First-principles data

Task: estimate the r2SCAN+rVV10 result for wurtzite-phase Al₀.₆₇Sc₀.₃₃N in which arsenic occupies 4.17% of the anion positions (zero external stress, single Al₃₂Sc₁₆N₄₆As₂ SQS cell, concerted ferroelectric switching via layered hexagonal geometry).
Answer: mean travel of the anions relative to the cations 1.098 Å and effective charge of an anion over its travel -2.98 e

Task: estimate the r2SCAN+rVV10 result for polar orthorhombic Hf₀.₅Zr₀.₅O₂ (space group Pca2₁) (Hf₁₆Zr₁₆O₆₄ SQS (one configuration), (011) film strained biaxially by 0%, collective polarization reversal with role reversal of polar and spacer layers).
Answer: mean travel of the anions relative to the cations 0.573 Å and effective charge of an anion over its travel -1.96 e